Computed values

Crystal, Space group, System, Theory, Remark, Result
SnGe3S2Se2, "Pm, No. 6", under uniaxial strain of +1.2% in the [010] direction, rev-vdW-DF2, -, largest Ge–ligand distance in the first coordination shell 2.638 Å; ⟨ε⊥⟩ -0.483 %
Ni2Al, "P-3m1, No. 164", under uniaxial strain of +3% in the [11-20] direction, DFT-LDA, -, average DOS within approximately ±0.2 eV of the Fermi level 0.493 states/eV per atom; energy difference ΔE with respect to the unstrained lattice 0.911 meV/atom; uniaxial normal stress (compression negative) 2.003 GPa
V3C2F, "P-4m2, No. 115", "+2.4% biaxial strain parallel to (001), zero out-of-plane strain", DFT (PBE), -, total magnetic moment per atom 0.33 μB per atom
GeBiInSe4, I-4m2, at 2 GPa, DFT (PBE), -, lattice parameter along the a axis 5.742 Å; c lattice constant 11.10 Å; crystal density 6.464 g cm⁻³; average nearest-neighbor distance ⟨dNN⟩ 2.718 Å; average distance from the Se site to its first coordination shell 2.833 Å
Li3TiAl2O6, "C2/m, No. 12", -, DFT (PBEsol), doubtful, average DOS within approximately ±0.4 eV of the Fermi level 0.288 states/eV per atom; spin polarization near EF 98.06 %
Ga4SeS3, -, "2D slab, uniaxial ΔL/L0 = -0.8% along the in-plane direction orthogonal to a shortest lattice vector", PET-OMat-S (machine-learned potential), -, energy difference ΔE with respect to the unstrained lattice 0.393 meV/atom; uniaxial stress as force per unit width (positive for tension) -0.538 N/m
Ti4VCrC4, C2/m, -3.6% biaxial strain in the (001) plane, GFN1-xTB (tight binding), -, atomic volume 10.0 A^3/atom
TaTi2PtSi4, "Pmmm, No. 47", -, DFT (PBE), -, average DOS within approximately ±0.2 eV of the Fermi level 0.782 states/eV per atom
GeSb2Te4, -, "2D slab, biaxial strain ε∥ = +1%", DFT (PBE), -, average nearest-neighbor distance ⟨dNN⟩ 2.994 Å; vertical distance between the top and bottom atoms 11.04 Å; smallest first-neighbour distance of tellurium 2.846 Å; largest Te–ligand distance in the first coordination shell 3.316 Å
ZrSeTe, P3m1, -, PBE+D3(BJ), -, E_f -1.11 eV per atom
D022 NbAl3, -, under uniaxial strain of +2.4% in the [001] direction, SevenNet-0 (machine-learned potential), -, energy difference ΔE with respect to the unstrained lattice 3.859 meV/atom; uniaxial normal stress (compression negative) 3.237 GPa
Ba2HgZnO4, P2, -, DFT (PBE), -, smallest first-neighbour distance of barium 2.611 Å; largest Ba–ligand distance in the first coordination shell 2.769 Å
Nb2TaCN2, "P3m1, No. 156", -, RPBE, -, average DOS within approximately ±0.2 eV of the Fermi level 0.398 states/eV per atom
TiSe, "P6_3/mmc, No. 194", "(0001) biaxial strain, ε = -2.4%", DFT (PBEsol), -, "average DOS within approximately ±0.2 eV of the Fermi level 0.450 states/eV per atom; energy difference ΔE with respect to the unstrained lattice 11.58 meV/atom; average in-plane normal stress (+ tensile, − compressive) -5.151 GPa"
AsSbSeTe2, Cm, -, rev-vdW-DF2, -, atomic volume 29.5 A^3/atom
B2NP, "P-6m2, No. 187", -, PBE+D3(BJ), -, lowest optical-branch frequency at the BZ center (negative for an imaginary mode) -208.8 1/cm